DFT results

GaN, nitrogen-on-gallium antisite (N_Ga), charge -2, spin 1, about C1 symmetry, nucleus: Ga with 4 N at 1.91 to 1.93 Å, 2.69 Å from the atom with the most spin
functional: DD-PBE0 on HSE06 geometries
remark: the state is in doubt; the ground state is unsure; the isotropic part lacks core polarization
isotropic hyperfine parameter a(⁶⁹Ga): 151 MHz
⁶⁹Ga anisotropic hyperfine parameter b (A∥ = a + 2b): 11.9 MHz